Q: What does transition-state theory with Eckart tunneling on r2SCAN-D4//ωB97X-D3(BJ) give for the gas-phase protolysis WO2Cl2 + (CH3)3CNH2 → WO2((CH3)3CNH)Cl + HCl (remark: the same calculation in ωB97M-V missed its lab check on rates)?
A: The log10 k at 100 °C (high-pressure limit, k in cm³ molecule⁻¹ s⁻¹) is -19.1, the log10 k at 200 °C (high-pressure limit, k in cm³ molecule⁻¹ s⁻¹) is -18.3, the log10 k at 300 °C (high-pressure limit, k in cm³ molecule⁻¹ s⁻¹) is -17.8 and the log10 k at 400 °C (high-pressure limit, k in cm³ molecule⁻¹ s⁻¹) is -17.5.

Q: What does r²SCAN give for an O atom (bonded to 2 In and 2 Ga; 3.71 Å from the defect) at interstitial H (charge -1; as H on metal; nearest metals Ga at 1.5 Å, In at 2.2 Å, Ga at 2.7 Å, Ga at 3.1 Å and Ga at 3.2 Å) in non-crystalline In-Ga oxide of metal composition In:Ga = 1:5 (remark: not checked against measurements; a learned potential made the glass; usually not the lowest form at this charge; without the cell's charged background, about 0.2 eV higher per unit of positive charge; with the core hole its sign may differ)?
A: The initial-state ΔBE(O 1s) vs. the O mean in the defect-free film is 0.66 eV and the initial-state ΔBE(O 1s) vs. the same atom without the defect is 0.03 eV.

Q: What does HSE06 at r2SCAN's lattice give for Al on Si's site next to a vacancy of N in beta-Si3N4 (space group P63/m) (charge -1, Cs symmetry, local vibrational mode: the highest of 2, mostly of atoms other than the defect's Al, in a phonon gap) (remark: its lab check passed, but had no case like this)?
A: The harmonic vibrational frequency is 829 cm⁻¹.

Q: What does PBEsol (partly with r2SCAN force constants) + T-matrix and Boltzmann transport give for a Mg dopant on a Sn site (Mg_Sn) in cassiterite (O2Sn) (q = -1, S = 1/2, n_def = 1 × 10²⁰ cm⁻³, no scattering by free electrons or holes) (remark: the same calculation in r2SCAN missed its lab check on dopants that give free carriers; the defect's scattering is probably a little low; leaves out scattering by the defect's spin or reorientation; the change in the bonds probably reaches beyond the atoms calculated; sensitive to a small gap between the defect's levels)?
A: The mean phonon-defect scattering rate τ⁻¹ at 1.5 THz from the force-constant perturbation VK alone is 2.6 ns⁻¹, the mean phonon-defect scattering rate τ⁻¹ at 2 THz from the force-constant perturbation VK alone is 10 ns⁻¹, the mean phonon-defect scattering rate τ⁻¹ at 3 THz from the force-constant perturbation VK alone is 90 ns⁻¹, the mean phonon-defect scattering rate τ⁻¹ at 4 THz from the force-constant perturbation VK alone is 99 ns⁻¹, the mean phonon-defect scattering rate τ⁻¹ at 6 THz from the force-constant perturbation VK alone is 120 ns⁻¹ and the mean phonon-defect scattering rate τ⁻¹ at 8 THz from the force-constant perturbation VK alone is 98 ns⁻¹.